DFT results

DFT (PBEsol) run on TaSn2 (#140), (101) surface plane, 10.8-Å-thick slab finished: work function = 4.36 eV
hybrid DFT (HSE06) run on MnAu2Zn (#225), (110) surface plane, 6.6-Å-thick slab (remark: doubtful) finished: work function = 4.48 eV